First-principles data

Formula & Space group & Case & Method & Remark & Net magnetic moment [μB per atom] \\
\hline
GaRu$_{3}$ & Fm$\bar{3}$m & - & DFT-PBEsol & - & 0.3 \\
CuHf & Pm$\bar{3}$m & - & DFT (r2SCAN) & doubtful & 0.0 \\
Pt$_{2}$Se$_{5}$Te$_{3}$V$_{2}$ & P3m1 & magnetic ordering: ferromagnetic & r²SCAN+D3(BJ) & - & 0.2 \\
Ga$_{8}$HfMn$_{3}$ & P3m1 & - & DFT-PBEsol & - & 0.8 \\
Co$_{6}$TaTi$_{5}$ & Cmmm & at 10 gigapascals & DFT (LDA) & doubtful & 0.0 \\
FeGaIrPd & F$\bar{4}$3m & - & optB88-vdW & doubtful & 0.8 \\
MnNi$_{6}$Pd$_{2}$ & C2/m & - & DFT (r2SCAN) & - & 1.0 \\
Ba$_{2}$FeO$_{6}$Ru & I4/mmm & - & DFT (r2SCAN) & - & 0.8 \\